Calculated properties

| formula | symmetry | case | theory | remark | result |
|---|---|---|---|---|---|
| KFeF$_6$ | R-3, no. 148 | - | MS1 | - | largest spin moment on one atom 2.359 μB |
| K2Ge2Br4ICl | Pm | - | PBEsol | - | formation energy -1.15 eV per atom |
| KMn$_2$H$_7$ | Cmmm, no. 65 | - | TM | doubtful: it includes the strain energy of another functional's geometry | formation energy 0.00 eV per atom |
| Pd4Co3Sn2 | C2/m | - | PET-OMat-S (machine-learned potential) | - | shear modulus (Hill average) 41.43 GPa; Young's modulus (Hill average) 113.3 GPa; Poisson's ratio (Hill average) 0.367; longitudinal speed of sound in a polycrystal 4.375 km/s; transverse speed of sound in a polycrystal 2.004 km/s; elastic Debye temperature 272.5 K |
| Rb2ZnHgF6 | Fm-3m | - | PBEsol | - | static dielectric constant 12.2 |
| Pb$_2$VO$_4$ | I4/mmm, no. 139 | - | PET-OMat-S (machine-learned potential) | - | lowest optical phonon at the zone centre (negative if imaginary) -75.16 cm⁻¹ |
| HfNb4C5 | R-3m | - | vdW-DF3-opt2 | - | density of states within about 0.2 eV of the Fermi level 0.287 states/eV per atom |
| Sc$_4$Mn$_2$Fe$_2$Si$_3$Ge | Pm, no. 6 | (010) plane strained biaxially by -3% | r2SCAN | - | density of states within about 0.4 eV of the Fermi level 0.685 states/eV per atom; spin polarisation near the Fermi level -13.99 %; largest spin moment on one atom 3.412 μB; energy relative to the unstrained cell 16.49 meV/atom; mean in-plane stress, positive in tension -5.784 GPa |